DFT results

## Y6ScInN8 (space group R-3m), -3% biaxial strain in the (10-10) plane, other dimensions held
PBEsol results
E_strain: 36.36 meV/atom
average in-plane stress (tensile positive): -14.94 GPa

## rhombohedral ordered ZnSe0.5Te0.5 (space group R3m), +1% uniaxial strain along [0001]
PBEsol results
lowest optical-branch frequency at the BZ center (negative for an imaginary mode): 46.25 cm⁻¹

## half-Heusler TaFeSb (space group F-43m), -0.5% biaxial strain in the (001) plane
WC results
remark: doubtful
effective mass of electrons: 0.33 m_0

## orthorhombic Co2Pt6Si3Zn4 (space group Cmcm)
PBE results
maximum site-projected spin moment: 1.490 Bohr magnetons

## tetragonal ordered AlP0.5As0.5 (space group P-4m2), on the lattice of Ga2PAs
GFN1-xTB (tight binding) results
compression modulus: 46 GPa

## tetragonal BaHf2O6Sr (space group P4/mmm), -1.5% biaxial strain in the (001) plane
PBEsol results
out-of-plane strain ε_⊥ for the (001) orientation: 0.706 %

## trigonal Sb6Se5Te (space group P3m1), on the lattice of Bi6TeSe5
optB88-vdW results
remark: doubtful: so small a gap may close between the k-points
calculated band gap E_g: 0.0 eV

## Mn2ReCSn (space group P4/mmm), +1% biaxial strain in the (001) plane, other dimensions held
PBE results
electronic density of states near the Fermi level (within about 0.2 eV): 0.617 states/eV per atom
degree of spin polarisation around E_F: -20.75 %
maximum site-projected spin moment: 1.412 Bohr magnetons

## monoclinic LuO8ScTa2 (space group P2)
MACE-MPA-0 (machine-learned potential) results
volume per atom: 12 Å³/atom

## tetragonal HfO7Sr3Ti (space group I4mm), +2.4% uniaxial strain along [100]
PET-OMAD-S (machine-learned potential) results
E_strain: 5.882 meV/atom
uniaxial stress (+ tensile, − compressive): 5.569 GPa

## rhombohedral InNPTl (space group R3m)
PBEsol results
remark: without LO-TO splitting
ω_max(Γ): 431 cm⁻¹

## tetragonal rutile vanadium dioxide, started as rutile
PBE results
net spin moment: 0.3 μB per atom

## alpha-lithium nitride, -0.5% biaxial strain in the (0001) plane
PBEsol results
remark: without LO-TO splitting
ω_max(Γ): 685 cm⁻¹

## rhombohedral AgInOS (space group R3m)
r²SCAN results
calculated band gap E_g: 0.0 eV

## tetragonal perovskite lead titanate, +1.6% uniaxial strain along [001]
PBE results
mean transverse strain ε_trans: -0.287 %

## RuNbN2 (space group P4/mmm), at 12 GPa
PET-MAD-S 1.6 (machine-learned potential) results
volume per atom: 10 Å³/atom

## Al2SeS (space group R3m), on the lattice of Ga2SeS
PBE+D3(BJ) results
hole effective mass (harmonic mean over directions): 0.454 m_0

## alpha-gallium oxide (space group R-3c), -1.5% uniaxial strain along [1-100]
GFN1-xTB (tight binding) results
E_strain: 1.028 meV/atom
uniaxial stress (+ tensile, − compressive): -2.237 GPa

## hexagonal Br3Gd3O6W (space group P6_3/m)
PBE+U results
volume per atom: 17 Å³/atom

## rhombohedral Al4As2PSb (space group R3m)
r²SCAN results
remark: doubtful: it includes the strain energy of another functional's geometry
ΔE_f: -0.5 eV per atom

## monoclinic LiO2Sb (space group C2/c)
HSE06@PBE results
calculated band gap E_g: 2.9 eV

## trigonal TiW2 (space group P-3m1)
PBE results
electronic density of states near the Fermi level (within about 0.2 eV): 1.044 states/eV per atom
Fermi velocity averaged over the Fermi surface: 3.774 10⁵ m/s

## WZ aluminum arsenide, on the lattice of GaAs
PBEsol results
remark: doubtful
Voigt-Reuss-Hill Poisson ratio ν_VRH: 0.275
observed: unstrained AlAs (zincblende, F-43m): Poisson's ratio = 0.26

## MoSeTe, sheet, +1.2% biaxial strain in its plane
PBEsol results
remark: without LO-TO splitting
ω_max(Γ): 323 cm⁻¹